Simulation summary

Calculations on ScTiCo8Au2 (P-4m2) with PBEsol+DMFT yield a largest local d moment surviving at long times in the paramagnet of 0.780 Bohr magnetons, a largest instantaneous d-shell moment m_inst of 1.631 Bohr magnetons and a quasiparticle mass enhancement 1/Z of 2.279.
Calculations on the BaMn2Ge2(101) surface (I4/mmm) (7.7 Å slab) with PBEsol+DMFT yield a largest local d moment surviving at long times in the paramagnet of 2.886 Bohr magnetons and a largest instantaneous d-shell moment m_inst of 3.180 Bohr magnetons.
With PBEsol+DMFT, we obtain for gallium replacing zinc (Ga_Zn) (site 1 of 5) in FeZn13 (C2/m) (x_Ga = 7.69%) a largest local d moment surviving at long times in the paramagnet of 0.247 Bohr magnetons and a largest instantaneous d-shell moment m_inst of 1.659 Bohr magnetons.
With PBEsol+DMFT, we obtain for Ta substituting for Nb in NbCo7 (Fm-3m) (1 in 4) a largest local d moment surviving at long times in the paramagnet of 0.746 Bohr magnetons and a largest instantaneous d-shell moment m_inst of 1.735 Bohr magnetons.
Calculations on a (110) slab of CoTi2Se4 (approximately 10 Å thick) with PBEsol+DMFT yield a largest local d moment surviving at long times in the paramagnet of 1.177 Bohr magnetons, a largest instantaneous d-shell moment m_inst of 1.647 Bohr magnetons and a quasiparticle mass enhancement 1/Z of 3.078.
Calculations on a neutral vacancy on the iron sublattice (V_Fe) in a sheet of FePd2O6 (supercell size: 36 atoms) with PBEsol+DMFT yield a largest local d moment surviving at long times in the paramagnet of 3.005 Bohr magnetons and a largest instantaneous d-shell moment m_inst of 3.241 Bohr magnetons.
With PBEsol+DMFT, we obtain for beta-aluminum titanate (Cmcm) a largest local d moment surviving at long times in the paramagnet of 0.021 Bohr magnetons and a largest instantaneous d-shell moment m_inst of 1.173 Bohr magnetons.
With PBEsol+DMFT, we obtain for gallium replacing cobalt (Ga_Co) in full-Heusler FeCo2Ge (1 of 16 replaced) a largest local d moment surviving at long times in the paramagnet of 2.559 Bohr magnetons and a largest instantaneous d-shell moment m_inst of 2.748 Bohr magnetons.
With PBEsol+DMFT, we obtain for a neutral Ca interstitial in Ba3CaRu2O9 (P63/mmc) (30-atom cell) (remark: not the ground state; doubtful: the result may owe much to the strain of another method's geometry) a largest local d moment surviving at long times in the paramagnet of 1.617 Bohr magnetons and a largest instantaneous d-shell moment m_inst of 2.159 Bohr magnetons.
With PBEsol+DMFT, we obtain for CrZrTaC3 (Imm2) a largest local d moment surviving at long times in the paramagnet of 1.831 Bohr magnetons and a largest instantaneous d-shell moment m_inst of 2.511 Bohr magnetons.
Calculations on neutral interstitial lithium (Li_i) in NbVI6 (P-31m) (supercell size: 24 atoms) with PBEsol+DMFT yield a largest local d moment surviving at long times in the paramagnet of 2.834 Bohr magnetons and a largest instantaneous d-shell moment m_inst of 3.021 Bohr magnetons.
Calculations on manganese replacing molybdenum (Mn_Mo) in D019 MoIr3 (1 of 6 replaced) with PBEsol+DMFT yield a largest local d moment surviving at long times in the paramagnet of 3.371 Bohr magnetons and a largest instantaneous d-shell moment m_inst of 3.583 Bohr magnetons.